Calculated properties

## Y2Pt2In3 (C2/m), neutral In(Pt) defect, 28-atom supercell
revTPSS results
N(E) within ~0.4 eV of E_F: 0.558 states/eV per atom

## W2Rh3Co3 (P-6m2), neutral V(Rh) defect, 24-atom supercell
DFT (r2SCAN) results
N(E) within ~0.4 eV of E_F: 0.694 states/eV per atom
spin polarization near the Fermi level: -7.66 %
net magnetic moment of the simulation cell (spin only): 9.43 μB
highest spin moment of any atom: 1.395 μB

## Ag12In6Sn (R-3), neutral In(Ag) defect (10-fold site), 38-atom supercell
r²SCAN+D3(BJ) results
N(E) within ~0.4 eV of E_F: 0.272 states/eV per atom

## TaNb4VC3 (P3m1), neutral Ta(V) defect, 36-atom supercell
r²SCAN+SOC results
N(E) within ~0.4 eV of E_F: 0.389 states/eV per atom

## Ru3CuAl6 (Amm2), neutral V(Al) defect (site 2 of 6), 30-atom supercell
AM05 results
N(E) within ~0.4 eV of E_F: 0.368 states/eV per atom

## Ti3MnPt12 (P4/mmm), neutral V(Pt) defect (site 3 of 5), 32-atom supercell
DFT-PBEsol results
N(E) within ~0.4 eV of E_F: 0.506 states/eV per atom
spin polarization near the Fermi level: 14.95 %
net magnetic moment of the simulation cell (spin only): 9.417 μB
highest spin moment of any atom: 3.994 μB

## Rh2ZnSn4 (R-3m), neutral Sn(Zn) defect, 28-atom supercell
DFT (r2SCAN) results
N(E) within ~0.4 eV of E_F: 0.396 states/eV per atom

## Sc3Ir2In3 (P-62m)
MS-PBEl results
N(E) within ~0.4 eV of E_F: 0.591 states/eV per atom

## A15 V3Au (Pm-3n), Y(Au) defect, 1 in every 8 substituted
r²SCAN+D3(BJ) results
N(E) within ~0.4 eV of E_F: 1.276 states/eV per atom

## barium hexafluoridorhodate(IV) (R-3m), O(F) defect, 1 in every 18 substituted
DFT (r2SCAN) results
remark: doubtful: the cells may differ in a second way, such as a distortion that only some of them made, so their differences needn't come from the stated change
N(E) within ~0.4 eV of E_F: 0.216 states/eV per atom
spin polarization near the Fermi level: -78.36 %

## ScHfZr2 (P4/mmm), neutral Zr(Hf) defect, 32-atom supercell
DFT-PBEsol results
N(E) within ~0.4 eV of E_F: 1.381 states/eV per atom

## IrCu2Al3 (P4/mmm), neutral Ir-on-Cu antisite, 24-atom cell
r²SCAN-L results
N(E) within ~0.4 eV of E_F: 0.291 states/eV per atom